First-principles data

- InPt$_4$La (F$\bar{4}$3m), +1% (001) biaxial strain: DFT (PBEsol) mass per unit volume 15.31 g/cm3, mean nearest-neighbour distance 2.834 angstrom, shortest Pt–X distance (X in the first shell) 2.680 angstrom, maximum first-shell Pt–neighbour separation r$_{max}$ 2.736 angstrom, strain perpendicular to the (001) plane -1.181 %
- wurtzite AlAs (P63mc): DFT (PBE) mass per unit volume 3.587 g/cm3, mean nearest-neighbour distance 2.481 angstrom, unit-cell edge length a 4.047 angstrom, c 6.652 angstrom, shortest Al nearest-neighbor distance 2.481 angstrom; vs expt.: AlAs (phase not stated): density = 3760 kg/m³ (4 K)
- NiLiP (P4/nmm): DFT (PBE) mass per unit volume 3.958 g/cm3, mean nearest-neighbour distance 2.368 angstrom, unit-cell edge length a 3.730 angstrom, c 5.825 angstrom, mean distance between the nickel site and the 4 closest atoms 2.264 angstrom
- Ta$_2$CdLi$_2$O$_7$ (I4/mmm): r2SCAN meta-GGA mass per unit volume 7.130 g/cm3, mean nearest-neighbour distance 2.025 angstrom, unit-cell edge length a 3.930 angstrom, c 18.10 angstrom, mean distance between the cadmium site and the 12 closest atoms 2.723 angstrom
- ScBaO$_2$I (Cmcm): DFT (PBEsol) mass per unit volume 4.832 g/cm3, mean nearest-neighbour distance 2.450 angstrom, unit-cell edge length a 6.043 angstrom, b-axis lattice constant 13.73 angstrom, c 5.654 angstrom, mean distance between the scandium site and the 4 closest atoms 2.022 angstrom
- fluorite-type SnO$_2$ (Fm$\bar{3}$m): DFT (PBE) mass per unit volume 7.357 g/cm3, mean nearest-neighbour distance 2.227 angstrom, unit-cell edge length a 5.143 angstrom, shortest Sn nearest-neighbor distance 2.227 angstrom; vs expt.: SnO2 (P42/mnm): density = 6.99 g/cm³
- Mo$_3$W (C2/m), Immm ordered phase: DFT (PBEsol) mass per unit volume 12.72 g/cm3, mean nearest-neighbour distance 2.711 angstrom
- TiZrSr$_2$O$_6$ (Fm$\bar{3}$m): DFT (PBE) mass per unit volume 5.108 g/cm3, mean nearest-neighbour distance 2.161 angstrom, unit-cell edge length a 8.111 angstrom, mean distance between the strontium site and the 4 closest atoms 2.868 angstrom
- AlInO$_3$ (R32): DFT (PBE) mass per unit volume 5.785 g/cm3, mean nearest-neighbour distance 1.990 angstrom, unit-cell edge length a 5.238 angstrom, c 13.76 angstrom, mean distance between the aluminum site and the 6 closest atoms 1.971 angstrom
- Mn2Fe2N (Cmmm): DFT (PBEsol) mass per unit volume 8.001 g/cm3, mean nearest-neighbour distance 1.874 angstrom, unit-cell edge length a 5.621 angstrom, b-axis lattice constant 6.404 angstrom, c 2.717 angstrom, average distance from the Fe site to its first coordination shell 1.837 angstrom
- Ga3Al2NAs4 (R3m): DFT (PBE) mass per unit volume 4.499 g/cm3, mean nearest-neighbour distance 2.329 angstrom, unit-cell edge length a 3.922 angstrom, c 47.95 angstrom, mean distance between the nitrogen site and the 4 closest atoms 2.230 angstrom
- Ba2TiSnO6 (Fm-3m), +0.75% biaxial strain in the (110) plane: DFT (PBE) mass per unit volume 6.410 g/cm3, mean nearest-neighbour distance 2.190 angstrom, shortest Ti–X distance (X in the first shell) 1.999 angstrom, maximum first-shell Ti–neighbour separation r$_{max}$ 2.012 angstrom, strain perpendicular to the (110) plane -0.447 %
- NiCoO$_2$ (P2/m): DFT (PBE) mass per unit volume 6.654 g/cm3, mean nearest-neighbour distance 2.096 angstrom, unit-cell edge length a 3.032 angstrom, b-axis lattice constant 2.896 angstrom, c 4.253 angstrom, cell angle beta (conventional cell) 90.13 °
- Ba2SrHf3O9 (P4/mmm): DFT (PBE) mass per unit volume 7.853 g/cm3, mean nearest-neighbour distance 2.259 angstrom, unit-cell edge length a 4.187 angstrom, average distance from the Hf site to its first coordination shell 2.092 angstrom
- Li2TlIn (F-43m): DFT (PBE) mass per unit volume 6.400 g/cm3, mean nearest-neighbour distance 3.039 angstrom, unit-cell edge length a 7.018 angstrom, mean distance between the lithium site and the 8 closest atoms 3.039 angstrom
- Zn3S2Se (P63mc): r2SCAN meta-GGA mass per unit volume 4.558 g/cm3, mean nearest-neighbour distance 2.351 angstrom, unit-cell edge length a 3.869 angstrom, c 19.07 angstrom
- AlOF (Pmmn): PBE+D3(BJ) mass per unit volume 3.384 g/cm3, mean nearest-neighbour distance 1.852 angstrom, unit-cell edge length a 2.863 angstrom, b-axis lattice constant 3.661 angstrom, c 5.804 angstrom, mean distance between the fluorine site and the 2 closest atoms 1.847 angstrom
- HfNbSr$_2$O$_6$ (P4/mmm): DFT (PBE) mass per unit volume 6.532 g/cm3, mean nearest-neighbour distance 2.211 angstrom, unit-cell edge length a 4.098 angstrom, c 8.213 angstrom, mean distance between the niobium site and the 4 closest atoms 2.039 angstrom
- PbSi7C5Ge3 (Pm): DFT (PBEsol) mass per unit volume 4.915 g/cm3, mean nearest-neighbour distance 2.040 angstrom, unit-cell edge length a 5.823 angstrom, b-axis lattice constant 3.055 angstrom, c 13.02 angstrom, cell angle beta (conventional cell) 96.09 °
- BiVC2 (P63mc): PBE+D3(BJ) mass per unit volume 7.121 g/cm3, mean nearest-neighbour distance 2.016 angstrom, unit-cell edge length a 3.349 angstrom, mean distance between the bismuth site and the 3 closest atoms 2.281 angstrom
- HfZrO4 (R-3m): r2SCAN meta-GGA mass per unit volume 8.541 g/cm3, mean nearest-neighbour distance 2.183 angstrom, unit-cell edge length a 3.580 angstrom, c 17.54 angstrom, mean distance between the zirconium site and the 8 closest atoms 2.200 angstrom
- GeTiO$_3$ (Amm2): DFT (PBE) mass per unit volume 4.431 g/cm3, mean nearest-neighbour distance 1.856 angstrom, unit-cell edge length a 3.767 angstrom, b-axis lattice constant 5.587 angstrom, c 6.001 angstrom, mean distance between the germanium site and the 5 closest atoms 2.288 angstrom
- potassium hexachlorotitanate (K2TiCl6) (P21/c): r2SCAN meta-GGA mass per unit volume 2.366 g/cm3, mean nearest-neighbour distance 2.540 angstrom, unit-cell edge length a 6.935 angstrom, b-axis lattice constant 6.941 angstrom, c 12.04 angstrom, cell angle beta (conventional cell) 124.9 °; vs expt.: K2TiCl6 (Fm-3m): density = 2.4 g/cm³ (298 K)
- body-centered cubic Ag: DFT (PBE) mass per unit volume 9.928 g/cm3, mean nearest-neighbour distance 2.862 angstrom, unit-cell edge length a 3.304 angstrom, mean distance between the silver site and the 8 closest atoms 2.862 angstrom; vs expt.: Ag (Fm-3m): density = 10490 kg/m³, or 10.49 g/cm³ (>99% pure)
- cubic ZrBaO$_3$: DFT (PBEsol) mass per unit volume 6.240 g/cm3, mean nearest-neighbour distance 2.269 angstrom, unit-cell edge length a 4.191 angstrom, mean distance between the barium site and the 4 closest atoms 2.963 angstrom; vs expt.: density = 6.26 g/cm³ (cubic, theoretical density), a = 4.193 Å (cubic perovskite)
- HfCuNaN$_2$ (P$\bar{4}$m2): DFT (PBEsol) mass per unit volume 6.415 g/cm3, mean nearest-neighbour distance 2.192 angstrom, unit-cell edge length a 3.703 angstrom, c 5.531 angstrom, mean distance between the hafnium site and the 4 closest atoms 2.099 angstrom
- Cd2CaBaO4 (P4/mmm): DFT (PBE) mass per unit volume 5.786 g/cm3, mean nearest-neighbour distance 2.347 angstrom, unit-cell edge length a 4.391 angstrom, c 6.938 angstrom, mean distance between the barium site and the 8 closest atoms 2.892 angstrom
- AlGaSb$_2$ (P3m1): DFT (PBEsol) mass per unit volume 4.880 g/cm3, mean nearest-neighbour distance 2.656 angstrom, unit-cell edge length a 4.328 angstrom, c 21.41 angstrom, mean distance between the antimony site and the 4 closest atoms 2.659 angstrom
- D019 Fe3Sn (P63/mmc), spins alternating (0001) planes: DFT (PBE) mass per unit volume 8.624 g/cm3, mean nearest-neighbour distance 2.513 angstrom
- TaMnH (Amm2): DFT (PBEsol) mass per unit volume 12.85 g/cm3, mean nearest-neighbour distance 1.864 angstrom, unit-cell edge length a 4.165 angstrom, b-axis lattice constant 3.367 angstrom, c 4.366 angstrom, mean distance between the manganese site and the 3 closest atoms 1.739 angstrom
- AlIn$_3$P$_4$ (R3m): DFT (PBEsol) mass per unit volume 4.269 g/cm3, mean nearest-neighbour distance 2.472 angstrom, unit-cell edge length a 4.083 angstrom, c 40.04 angstrom, mean distance between the aluminum site and the 4 closest atoms 2.429 angstrom
- AlTlPAs (Pmm2): DFT (PBE) mass per unit volume 5.434 g/cm3, mean nearest-neighbour distance 2.494 angstrom, unit-cell edge length a 4.142 angstrom, b-axis lattice constant 4.189 angstrom, c 5.940 angstrom, mean distance between the aluminum site and the 4 closest atoms 2.459 angstrom